crystal, case, functional, remark, result
"initially bare monoclinic HfO2(-111), then modified (O replaced by 2 Br: 0.8 per nm²)", "recoil ejection of HfBr from the surface, kick along the outward normal to the group HfBr as a whole with ligands that it shared with its neighbours, which has 6 Hf-O and 1 Br-Hf bonds to the surface and whose Hf lies 2.67 Å below the highest atom, 1.31 nm² cell at 0 K", RPBE on r²SCAN geometries, not checked against measurements, rigid separation energy of neutral HfBr from the surface (no atoms relaxed) 18.83 eV
clean Ge(100)-p(2×2) buckled-dimer surface after addition of 6.3 Cl atoms per nm², "recoil ejection of GeCl from the surface, center-of-mass impulse on GeCl along the outward normal, with its Ge atom 2.03 Å below the highest atom and 3 Ge-Ge bonds to the substrate, cell area 1.28 nm², T = 0 K", r2SCAN meta-GGA, this method missed its lab check on differences between elements' cohesive energies, rigid separation energy of neutral GeCl from the surface (no atoms relaxed) 4.82 eV
"modified H:Si(111), 1 ML H on top Si sites plus 3.5 H per nm²", "recoil ejection of H from the surface, primary knock-on atom H in the topmost position, 1 H–Si bond to the slab, directed along the normal toward vacuum, 1.15 nm² cell, 0 K", HSE06 on r²SCAN geometries, the same calculation in r2SCAN missed its lab check on differences between elements' cohesive energies, energy cost of removing a neutral hydrogen atom with all atomic positions fixed 3.63 eV
initially clean Al(100) with 6.3 O atoms added per nm², "recoil ejection of O from the surface, PKA: outermost O with 3 O–Al bonds to the surface, direction: outward normal, cell: 1.27 nm², temperature: 0 K", r²SCAN+rVV10 on r²SCAN geometries, the same calculation in r2SCAN missed its lab check on differences between elements' cohesive energies, energy cost of removing a neutral oxygen atom with all atomic positions fixed 8.84 eV
"AlN(10-10), with one OH on each top Al and one H on each top N", "recoil ejection of N from the surface, kick along the outward normal to the N atom, which has 4 N-Al bonds to the surface and lies 3.08 Å below the highest atom, 0.93 nm² cell at 0 K", r2SCAN meta-GGA, not checked against measurements, energy cost of removing a neutral nitrogen atom with all atomic positions fixed 11.76 eV
pristine (101̄0) facet of GaN, "recoil ejection of Ga from the surface, Ga recoil perpendicular to and away from the surface, site 0.82 Å below the outermost atom, 4 Ga–N surface bonds, cell area 0.99 nm², 0 K", PBEsol on r²SCAN geometries, not checked against measurements, energy cost of removing a neutral gallium atom with all atomic positions fixed 11.05 eV
H-terminated Si₀.₅Ge₀.₅(100)-(2×1) (one H per dimer atom), "recoil ejection of SiH from the surface, outward normal kick, whole SiH moiety, anchored by 2 Si-Si and 1 Si-Ge back-bonds, Si 1.54 Å below the highest atom, 1.22 nm² cell, 0 K", HSE06 on r²SCAN geometries, not checked against measurements, rigid separation energy of neutral SiH from the surface (no atoms relaxed) 7.02 eV
"initially bare α-quartz SiO2(0001), closed by siloxane bridges, then modified (added HF: 3.5 per nm²)", "recoil ejection of SiF(OH) from the surface, kick along the outward normal to the group SiF(OH) as a whole, which has 2 Si-O bonds to the surface and whose Si lies 2.08 Å below the highest atom, 1.44 nm² cell at 0 K", RPBE on r²SCAN geometries, not checked against measurements, rigid separation energy of neutral SiF(OH) from the surface (no atoms relaxed) 9.74 eV